C_O + H near the interface of amorphous Al2O3 on amorphous InGa3Zn2O8 (in the amorphous InGa3Zn2O8, 1.8 Å away from interface 1) was studied in TASK (remark: one site in one model; shallow levels aren't counted; the passivant doesn't stay bonded at the defect; includes a wider rearrangement of the stack), where its thermodynamically stable charge state with EF at the valence band maximum of amorphous InGa3Zn2O8 equals 7 e and its most stable charge state when EF lies at the CBM of a-InGa3Zn2O8 equals -1 e.
Within HSE06, a complex of a magnesium vacancy defect and magnesium-site cadmium (Vac_{Mg}–Cd_{Mg}) in periclase (MgO) (ground-state configuration along the migration path) (remark: not checked against measurements) is found to have a minimum principal component of the elastic dipole tensor, charge state -2, Fermi level at the valence band maximum (positive for expansion) of 12.2 eV, an elastic dipole P_mid (intermediate eigenvalue, positive for outward expansion of the crystal), charge -2, EF = VBM of 13.9 eV and a P_max(q = -2, EF = E_VBM), largest eigenvalue of the elastic dipole tensor (positive = expansion) of 15.4 eV.
Within r2SCAN+rVV10, the band of the twist of SiH2 bonded to N and O (mixed with the C-C stretch of CH3 bonded to C; one mode per cell) at the reacting site before the step O-H* + O-SiH2(NHtBu)* → (O)2SiH2* + tBuNH2 (earlier: SiH2(NHtBu)2 binds at O-H and loses NHtBu as tBuNH2) on a-InGaZnO4 (6.9 OH/nm²) (1.2 nm² surface cell) (remark: not checked against measurements; one small patch, and a learned potential made the glass) is found to have an integrated IR absorption intensity per cell, polarised along the surface normal of 0.5 km/mol.
Within r2SCAN+rVV10 with HSE06 band edges, Cd on As's site in monoclinic As2Se3 in P21/c (on the 4e site with 3 Se neighbours at a mean 2.42 Å) (remark: a charge may not be stable; this method missed its lab check) is found to have a highest stable charge state of 3 e.
Within ωB97M-V/SMD//B3LYP-D4, OH⁻-induced splitting of In(OH)2(H2O)-AsH2 (InAs model cluster) at its In–As bond under aqueous conditions (reactants plus 6 explicit H2O, etchant conc. 1 M, hydrolysis route) (remark: this method missed its lab check; the metal has fewer neighbors than in many solids, so may react far more easily than its film; the metal may hold too few waters; ωB97M-V's barriers on metals are below measured ones) is found to have an electronic part (gas phase) of the Gibbs activation barrier at 25 °C of 87.8 kJ/mol, a continuum solvation component of the Gibbs free energy barrier at 25 °C of 33.8 kJ/mol, a contribution of the zero-point energy change to the free energy of activation at 25 °C of -18.5 kJ/mol, a thermal enthalpy correction to ΔG‡ (excluding ZPE) at 25 °C of -0.3 kJ/mol and a −TΔ‡S (25 °C) of 0.4 kJ/mol.
Nb on Si's site at the threading edge (a-type) dislocation in hexagonal SiC in P63mc (4H form, slip vector 1/3⟨11-20⟩ on (1-100), line sense along [0001], best core structure found by energy, defect repeat distance along the line 10.1 Å) was studied in HSE06 on r2SCAN geometries (remark: the same calculation in r2SCAN missed its lab check in Si; may not be converged with the cell's size; a better reconstructed core would probably bind less), where its segregation energy to the dislocation with EF at VBM + 0.97 eV, sign chosen so that positive means attraction equals 3.31 eV and its segregation energy to the dislocation with EF at VBM + 1.89 eV, sign chosen so that positive means attraction equals 4.17 eV.
a free-standing (100) film of 6 cation layers cut from polar orthorhombic (Pca21) HfO2 (polar axis c, 1×2 cell, bare, doped with 2 In for Hf and 1 O vacancy per 51 Å² cell, dopants in the outermost cation layer) was studied in r2SCAN+rVV10 (remark: not checked against measurements; the doped film is only metastable), where its average bond-vector change from doping in cation layer 1, counting from the doped side equals 0.51 Å, its average bond-vector change from doping in cation layer 2, counting from the doped side equals 0.15 Å, its average bond-vector change from doping in cation layer 3, counting from the doped side equals 0.03 Å, its average bond-vector change from doping in cation layer 4, counting from the doped side equals 0.01 Å, its average bond-vector change from doping in cation layer 5, counting from the doped side equals 0.01 Å and its average bond-vector change from doping in cation layer 6, counting from the doped side equals 0.00 Å.
N on O's site next to a vacancy of O in beta-Ga2O3 in C2/m (on the O site with 4 Ga neighbours at a mean 2.01 Å and the O site with 4 Ga neighbours at a mean 2.01 Å, net spin 1 μB at charge +2 and 0 μB at charge +1, in a metastable form at charge +2) was studied in DD-r2SCAN, where its mass-weighted lattice relaxation ΔQ between the +2 and +1 charge states equals 3.31 amu^½ Å and its largest shift in atomic position between the relaxed +2 and +1 charge states equals 0.31 Å.
Within TASK on r2SCAN+rVV10 geometries, a shorted capacitor of polar (Pca21) Hf0.5Zr0.5O2 (001) between Ti-ended TiN(111) electrodes (8 cation planes thick, ordered alloy, rock-salt TiN strained to fit the film, abrupt single-domain model, polarization counted from cubic fluorite, with Al in place of the metal of the electrode's first plane at its top interface, polarized away from the top interface) (remark: the same calculation in HSE06 missed its lab check; the film became distorted at an interface) is found to have a conduction-band offset from the electrode Fermi level (P away from the interface) of 1.07 eV, a Φn (P pointing toward the interface) of 0.48 eV, a p-type SBH (polarization away from the interface) of 4.24 eV and a hole injection barrier at the electrode to which the polarization points of 4.83 eV.
gaseous SnF(hmds) (name: (bis(trimethylsilyl)amido)fluorotin) was studied in G0W0@ωB97X-D3(BJ)//ωB97X-D3(BJ), where its vertical ionization energy from occupied level 1 (counted from the HOMO, degenerate levels as one) equals 9.3 eV.
An In atom (bonded to 6 O; 3.92 Å from the defect) at interstitial H (charge -1; as a hydroxyl; nearest metals In at 2.6 Å, In at 2.7 Å, In at 2.7 Å, In at 2.7 Å and In at 2.9 Å) in amorphous In2O3 (a-In2O3) was studied in r²SCAN (remark: such values missed their lab check, which had only other elements; a learned potential made the glass; it may ionize in a larger cell; metals trap two of the electrons, and in HSE06 such forms are almost never as stable as charge +1; the sign means little, as η is near 1), where its C_Q(¹¹⁵In) equals 157 MHz and its quadrupolar asymmetry parameter ηQ equals 0.98.
interstitial H in amorphous In-Ga-Zn oxide (In:Ga:Zn = 1:1:2) (charge +1, as a hydroxyl whose O is bonded to Zn at 1.97 Å, In at 2.13 Å, with the next O 1.75 Å from H) was studied in r²SCAN (remark: a learned potential made the glass; this method's wavenumbers just missed their lab check), where its harmonic O–H stretch wavenumber equals 3281 cm^-1.